- B at the Ir(111)/TiN(001) coincidence interface, one solute atom per 1.02 nm², matched at 16:11 surface cells, rotated by 4.3°, TiN strained by 3.6% and 0.3%: RPBE (remark: the same calculation in r2SCAN missed its lab check; an idealized interface, with no sites tried inside the TiN) free-surface minus interface segregation energy per solute atom (Rice-Wang, negative = embrittling), with the solute on the Ir fracture surface 1.17 eV